DFT results

Compound & Symmetry & Case & Method & Result \\
\hline
tetragonal KLaRu2O6 & P4/mmm & - & SCAN & mean density of states in a window of roughly ±0.2 eV centred on EF 0.188 states/eV per atom; spin polarization near the Fermi level -92.43 %; maximum local spin moment 1.363 μB \\
famatinite-type In0.75Ga0.25As & - & uniaxial [001] strain of +1.5% & r2SCAN & E_strain 1.083 meV per atom; axial stress under uniaxial loading (tensile positive) 0.892 GPa \\
monoclinic C6Br4S4 & P2_1/c & - & r²SCAN+D3(BJ) & lowest optical phonon frequency at Γ (imaginary shown as negative) 12.86 cm^-1 \\
Ga2CS & I-42d & on the lattice of Al2CS & TASK & harmonic average of the effective mass of holes over crystal directions 0.371 m_0 \\
trigonal TiReSTe3 & P3m1 & - & rVV10 & mean density of states in a window of roughly ±0.2 eV centred on EF 0.676 states/eV per atom \\
tetragonal UAuP2 & I4/mmm & - & PBEsol+SOC & mean density of states in a window of roughly ±0.2 eV centred on EF 1.322 states/eV per atom \\
hexagonal UCoAl4 & P-62m & uniaxial [0001] strain of +3%, laterally clamped & PBEsol & mean nearest-neighbor separation 2.563 Å; shortest Co–neighbor distance in the first coordination shell 2.333 Å; longest Co–X distance (X = first-shell neighbor) 2.738 Å \\
orthorhombic Ba2Bi2Se7 & Imma & - & PBEsol & heat of formation -0.79 eV atom⁻¹ \\
orthorhombic B4N3P & Amm2 & - & RPA@r²SCAN & heat of formation -0.60 eV atom⁻¹ \\
orthorhombic Nb6Ni3Pt & Amm2 & external pressure of 8 GPa & vdW-DF-C09 & mean density of states in a window of roughly ±0.2 eV centred on EF 0.699 states/eV per atom \\
tetragonal NaCu2VS4 & P-42m & uniaxial [110] strain of +2.4% & TM & calculated direct gap Eg,dir 1.190 eV \\
tetragonal Pb3ZrTi2O9 & P4/mmm & external pressure of 6 GPa & r2SCAN & volumetric strain -3.055 % \\
rhombohedral Na2ZrTeO6 & R-3 & - & MACE-MPA-0 (machine-learned potential) & G_VRH 59.12 GPa; E_Hill 151.6 GPa; single-crystal elastic constant C11 223.1 GPa; single-crystal elastic constant C12 65.94 GPa; single-crystal elastic constant C13 70.58 GPa; single-crystal elastic constant C33 188.3 GPa \\
AuGa2PSe2 & I-4m2 & - & HSEsol & calculated electronic band gap 0.50 eV \\
monoclinic Cu2Al & C2/c & - & LDA & calculated electronic band gap 0.00 eV \\
orthorhombic LaZn2In & Cmcm & - & r2SCAN & heat of formation -0.49 eV atom⁻¹ \\